Simulation summary

The (0 1 0) face of Cd2Pd5Th (Pbam) was studied in RPBE, where its specific surface energy equals 0.86 J/m². Within r2SCAN, CuCo3V (R-3m) (remark: the magnetic order is undecided) is found to have a net spin moment of 0.00 Bohr magnetons per atom. Within r2SCAN+rVV10, the (0 2 1) face of YSi3 (Cmcm) is found to have a specific surface energy of 1.15 J/m². The (1 -1 0) face of PbCd15Ge8Si8P32 (P1) was studied in r2SCAN (remark: may be polar), where its specific surface energy equals 0.72 J/m². Within r2SCAN+rVV10, Al2In2Zn2AgLi3S10 (P1) is found to have a theoretical density of 3.44 g cm⁻³, an energy relative to the most stable decomposition products of 35 meV per atom and an E_coh per atom of 3.83 eV atom⁻¹. Within r2SCAN, Al2Ca4Sb2Se3 (C2/m) is found to have a formation energy of -1.44 eV atom⁻¹. Within r2SCAN+rVV10, the (2 2 -3) face of GaCuTeSe (Cc) is found to have a specific surface energy of 0.56 J/m². Within r2SCAN+rVV10, NbTiHgAsS2 (R3m) is found to have a formation energy of -0.98 eV atom⁻¹. TaThBa2O6 (I4/m) was studied in r2SCAN, where its net spin moment equals 0.00 Bohr magnetons per atom. The (2 4 -1) face of fergusonite NbLaO4 was studied in r2SCAN, where its specific surface energy equals 1.01 J/m². Within r2SCAN+rVV10, Ga2SbAs (I-42d) is found to have a theoretical density of 5.51 g cm⁻³, an energy relative to the most stable decomposition products of 17 meV per atom and an E_coh per atom of 3.29 eV atom⁻¹. The (1 0 0) face of Pd2RhCa3Sr3 (Pnma) was studied in r2SCAN, where its work function φ equals 2.53 eV. As measured, MnBaO3 (β, hexagonal, P63/mmc) has a density of 6.07 g/cm³ (pycnometry). cubic perovskite MnBaO3 was studied in HSE06, where its calculated smallest direct gap equals 1.65 eV, its theoretical density equals 6.81 g cm⁻³ and its energy relative to the most stable decomposition products equals 174 meV per atom. Pd13Mg3Si2 (P4/mmm) was studied in PBEsol, where its K_0 equals 159 GPa. SnCd2S4 (I-42m) was studied in HSE06+D3, where its calculated smallest direct gap equals 2.70 eV, its calculated band-gap energy (incl. SOC) equals 2.67 eV, its theoretical density equals 4.43 g cm⁻³ and its energy relative to the most stable decomposition products equals 50 meV per atom. Ti28N33 (Fmmm) was studied in r2SCAN, where its theoretical density equals 4.90 g cm⁻³, its energy relative to the most stable decomposition products equals 40 meV per atom, its E_coh per atom equals 6.53 eV atom⁻¹ and its electronic DOS g(E_F) equals 0.21 per eV per atom. Within r2SCAN, CoFeB8 (Fdd2) is found to have a net spin moment of 0.15 Bohr magnetons per atom. Within r2SCAN, Al3Rh4Mo23 (P4/nmm) is found to have a K_0 of 255 GPa. Within r2SCAN, Hg2CaO2 (R-3m) is found to have a formation energy of -1.50 eV atom⁻¹. ScLuSr3O6 (C2) was studied in r2SCAN, where its formation energy equals -3.22 eV atom⁻¹. The H_i defect in SnInCuNiZr2 (R3m) was studied in LDA (remark: may include the filling of a band), where its binding energy E_b of one inserted H atom equals 0.01 eV. Within r2SCAN, the (10-11) face of WNbC2 (P6_3/mmc) is found to have a specific surface energy of 2.42 J/m². Within r2SCAN+rVV10, HgLu2Se2S2 (C2/m) is found to have a formation energy of -1.56 eV atom⁻¹. Within r2SCAN, the (10-11) face of NiFeP (P-62m) is found to have a specific surface energy of 1.56 J/m². LiB28N28 (P-1) was studied in r2SCAN+D4, where its K_0 equals 147 GPa. KLiCa2Mn2V4P6O24 (P1) was studied in r2SCAN+U, where its cell volume per atom equals 11.7 Å³ per atom. Within r2SCAN, Y2Lu2Ge3 (I2_13) is found to have a net spin moment of 0.00 Bohr magnetons per atom. Within r2SCAN, Co6Hf4Sc3 (P4/m) is found to have a cell volume per atom of 16.3 Å³ per atom. AlGaSeS (P6_3mc) was studied in the study of doping limits (r2SCAN+rVV10, against HSE06's band edges), where its n-type doping limit (E_CBM − E_F) equals -0.27 eV. Mo5RbO8 (C2/m) was studied in r2SCAN+U, where its cell volume per atom equals 13.7 Å³ per atom. Within r2SCAN, the (2 0 -1) face of AlAu6Li5 (P2/m) is found to have a specific surface energy of 0.80 J/m². Within r2SCAN, Ta2Ti4C4Sb3 (P-6m2) is found to have a net spin moment of 0.00 Bohr magnetons per atom.